HISS predicts that tetragonal Cu3InSe4(100) surface (space group I-42m) (t_film = 8.4 Å) (remark: doubtful: it includes the strain energy of another functional's geometry) has a surface energy of 0.66 J/m².